| compound | system | functional | remark | ground-state spin multiplicity |
|---|---|---|---|---|
| gaseous IrO2 | name: iridium dioxide | ωB97M-V//ωB97X-D3(BJ) | - | 2 |
| gaseous ZrEtCl | name: chloro(ethyl)zirconium | ωB97M-V//ωB97X-D3(BJ) | a ground state's spin is unsure | 3 |
| gaseous W(NtBu)2⁻ | anion of: bis(tert-butylimido)tungsten | ωB97M-V//ωB97X-D3(BJ) | - | 2 |
| gaseous Bi(SH)⁻ | anion of: (sulfanyl)bismuth | ωB97M-V//ωB97X-D3(BJ) | - | 2 |
| gaseous Ag(EtCp) | - | ωB97M-V//PBE0-D3(BJ) | - | 1 |
| gaseous LaCp⁻ | anion of: (cyclopentadienyl)lanthanum | ωB97M-V//ωB97X-D3(BJ) | - | 2 |
| gaseous ZrCl | - | ωB97M-V//PBE0-D3(BJ) | spin-orbit coupling is treated only roughly; a ground state's spin is unsure | 4 |
| gaseous Fe(CO)3(NCMe)⁺ | cation of: (acetonitrile)tricarbonyliron | ωB97M-V//ωB97X-D3(BJ) | a ground state's spin is unsure | 4 |
| gaseous Ru(NH2)3⁻ | anion of: triamidoruthenium | ωB97M-V//ωB97X-D3(BJ) | - | 1 |
| gaseous RuF3(OH)⁻ | anion of: trifluoro(hydroxo)ruthenium | ωB97M-V//ωB97X-D3(BJ) | - | 4 |
| gaseous Mo(cod)(CO)⁻ | anion of: carbonyl(1,5-cyclooctadiene)molybdenum | ωB97M-V//ωB97X-D3(BJ) | - | 2 |
| gaseous TaMe3⁻ | anion of: trimethyltantalum | ωB97M-V//ωB97X-D3(BJ) | a ground state's spin is unsure | 2 |
| gaseous RhH(CO)3 | name: tricarbonylhydridorhodium | ωB97M-V//ωB97X-D3(BJ) | - | 1 |
| gaseous TiOF⁺ | cation of: fluorooxotitanium | ωB97M-V//ωB97X-D3(BJ) | - | 1 |
| gaseous Ta(NtBu)(OH) | name: (tert-butylimido)(hydroxo)tantalum | ωB97M-V//ωB97X-D3(BJ) | spin-contaminated | 1 |
| gaseous Sb(OEt)⁺ | cation of: ethoxoantimony | ωB97M-V//ωB97X-D3(BJ) | - | 2 |
| gaseous Fe(CO)4(PEt3) | - | ωB97M-V//PBE0-D3(BJ) | - | 1 |
| gaseous OsH4⁻ | anion of: osmium tetrahydride | ωB97M-V//ωB97X-D3(BJ) | - | 2 |
| gaseous Rh(acac)(C4H6) | C4H6: butadiene, acac: acetylacetonato | ωB97M-V//PBE0-D3(BJ) | - | 1 |
| gaseous CoI3⁻ | anion of: cobalt triiodide | ωB97M-V//ωB97X-D3(BJ) | - | 4 |
| gaseous PdCp⁺ | cation of: (cyclopentadienyl)palladium | ωB97M-V//ωB97X-D3(BJ) | - | 3 |
| gaseous ZnBr⁺ | cation of: zinc monobromide | ωB97M-V//ωB97X-D3(BJ) | - | 1 |
| gaseous Ti(OtBu)2⁺ | cation of: bis(tert-butoxo)titanium | ωB97M-V//ωB97X-D3(BJ) | - | 2 |
| gaseous AlH(NHtBu)⁺ | cation of: (tert-butylamido)hydridoaluminium | ωB97M-V//ωB97X-D3(BJ) | - | 1 |